Computed values

We ran PET-OMAD-S (machine-learned potential) on ScCu2 (I4/mmm) and found that its formation enthalpy is -0.25 eV atom⁻¹. We ran GGA-PBEsol on tetragonal Pb₂SnTiO₆ (P4mm) and found that its formation enthalpy is -1.92 eV atom⁻¹.